Calculated properties

Within r2SCAN meta-GGA, a BaAlGe(10-11) slab [P-6m2] (remark: on the Ge side of (10−11), nearest to Ba and Ge) is found to have a r²SCAN barrier height Eb for dissociative chemisorption of gaseous NH3 of 0.25 eV, an energy barrier for NH3 dissociation from the molecularly adsorbed state (r²SCAN) of 0.92 eV, a transition-state (TS) energy for NH3 splitting at the r2SCAN level of 0.25 eV and a r2SCAN energy of NH3 fragments coadsorbed on neighboring sites of -0.60 eV.
a Hf3TaC4(1 0 0) slab [Pm-3m] was studied in r2SCAN meta-GGA (remark: on the HfC side of (100), N next to Hf, H to C and Hf), where its r²SCAN barrier height Eb for dissociative chemisorption of gaseous NH3 equals 0.00 eV, its energy barrier for NH3 dissociation from the molecularly adsorbed state (r²SCAN) equals 0.85 eV and its transition-state (TS) energy for NH3 splitting at the r2SCAN level equals 0 eV.
Within r2SCAN meta-GGA, a La2Th3CN4(10-110) slab [R-3m] (remark: on (1 0 −1 10), with the saddle 0.27 eV below the gas) is found to have a r²SCAN barrier height Eb for dissociative chemisorption of gaseous NH3 of 0.00 eV.
a CaYHf8C3N7(1 1 3) slab [P2/m] was studied in r2SCAN meta-GGA (remark: on (113), with the saddle 0.39 eV below the gas), where its r²SCAN barrier height Eb for dissociative chemisorption of gaseous NH3 equals 0.00 eV.
Within r2SCAN meta-GGA, a La3Ni13B2(0001) slab [P6/mmm] (remark: on the LaNi2 side of (0001), nearest to Ni) is found to have a r²SCAN barrier height Eb for dissociative chemisorption of gaseous NH3 of 0.05 eV, an energy barrier for NH3 dissociation from the molecularly adsorbed state (r²SCAN) of 0.72 eV, a transition-state (TS) energy for NH3 splitting at the r2SCAN level of 0.05 eV and a r2SCAN energy of NH3 fragments coadsorbed on neighboring sites of -1.44 eV.
a CaCu5-type SrCu5(10-10) slab was studied in r2SCAN meta-GGA (remark: on the SrCu side of (10−10), N next to Sr, H to Cu), where its r²SCAN barrier height Eb for dissociative chemisorption of gaseous NH3 equals 0.06 eV, its energy barrier for NH3 dissociation from the molecularly adsorbed state (r²SCAN) equals 0.73 eV, its transition-state (TS) energy for NH3 splitting at the r2SCAN level equals 0.06 eV and its r2SCAN energy of NH3 fragments coadsorbed on neighboring sites equals -1.63 eV.
a Sr6PbGeO2(10-14) slab [R32] was studied in r2SCAN meta-GGA (remark: on (10−14), with the saddle 0.57 eV below the gas), where its r²SCAN barrier height Eb for dissociative chemisorption of gaseous NH3 equals 0.00 eV.
Within r2SCAN meta-GGA, a Nd3TaN4(2 2 1) slab [C2/c] (remark: on (221), with the saddle 0.33 eV below the gas) is found to have a r²SCAN barrier height Eb for dissociative chemisorption of gaseous NH3 of 0.00 eV.
a ThCuGeN(1 0 2) slab [P4/nmm] was studied in r2SCAN meta-GGA (remark: on (102), with the saddle 0.27 eV below the gas), where its r²SCAN barrier height Eb for dissociative chemisorption of gaseous NH3 equals 0.00 eV.
Within r2SCAN meta-GGA, the (001) surface of La5Se2S5 [C2/m] (remark: on the LaS side of (001), N next to La, H to S) is found to have a r²SCAN barrier height Eb for dissociative chemisorption of gaseous NH3 of 0.31 eV, an energy barrier for NH3 dissociation from the molecularly adsorbed state (r²SCAN) of 1.30 eV, a transition-state (TS) energy for NH3 splitting at the r2SCAN level of 0.31 eV and a r2SCAN energy of NH3 fragments coadsorbed on neighboring sites of -0.04 eV.
a ScHfBi2(10-10) slab [P-3m1] was studied in r2SCAN meta-GGA (remark: on (10−10), with the saddle 0.28 eV below the gas), where its r²SCAN barrier height Eb for dissociative chemisorption of gaseous NH3 equals 0.00 eV.
a Sc2CSe(10-14) slab [R-3m] was studied in r2SCAN meta-GGA (remark: on (10−14), with the saddle 0.32 eV below the gas), where its r²SCAN barrier height Eb for dissociative chemisorption of gaseous NH3 equals 0.00 eV.
an YCu6Ga6(1 0 1) slab [Immm] was studied in r2SCAN meta-GGA (remark: on the YCu2Ga2 side of (101), with the saddle 0.07 eV below the gas), where its r²SCAN barrier height Eb for dissociative chemisorption of gaseous NH3 equals 0.00 eV.